Calculated properties

Fm-3m Ag(111) on I-42d ZnGeP2(110) | r2SCAN+rVV10 with HSE06 band edges (remark: this method failed a lab check: a barrier's change between two metals on one substrate) | n-type Schottky barrier 1.20 eV | p-type Schottky barrier 0.66 eV
Fm-3m LiBr (100) with an Ima2 Ba2In2O5 (100) overlayer | r2SCAN+rVV10 with HSE06 band edges | valence band lineup (Ba2In2O5 measured from LiBr) 1.74 eV | conduction band lineup (Ba2In2O5 measured from LiBr) -2.22 eV
I-42d AgAlTe2(110) on I-42d AgGaTe2(110) | HSE06 hybrid DFT (remark: not checked against measurements) | valence band lineup (AgAlTe2 measured from AgGaTe2) -0.25 eV | conduction band lineup (AgAlTe2 measured from AgGaTe2) 0.65 eV
Fm-3m InTe (100)/P2_1 HfZrO4 (001) [ferroelectric hafnia (100)] contact | r2SCAN+rVV10 with HSE06 band edges (remark: this method failed a lab check: a barrier's change between two metals on one substrate) | n-type Schottky barrier 1.82 eV | p-type Schottky barrier 3.90 eV